{"formula": "fluorinated (110) surface of rutile SnO₂ bearing 9.3 F atoms per nm²", "case": "reaction Sn(Me2amd)3* + F* → Sn vacancy + SnF(Me2amd)3(g) (Me2amd = N,N'-dimethylacetamidinate) at a top Sn atom (originally bonded to 5 O and 1 F), 1.29 nm² supercell", "xc": "r2SCAN+rVV10", "remark": "not checked against measurements; a state may be metastable; crowded by its periodic images; sensitive to the slab's thickness", "energy change on desorption of the etch product [eV]": 3.58}
{"formula": "β-Si3N4(0001) with 6.0 NH2 and 6.0 NH per nm²", "case": "etch step (*N)2(*NH)Si(OCH3) + HCl(g) → (*N)2(*NH)SiCl + CH3OH(g) (HCl replacing OCH3), 1.50 nm² cell", "xc": "rev-vdW-DF2//r2SCAN+rVV10", "remark": "not checked against measurements", "energy of the separated products relative to the separated reactants [eV]": 0.05, "reaction energy from separated reactants to adsorbed products [eV]": -0.31, "energy required to desorb the volatile reaction product [eV]": 0.36}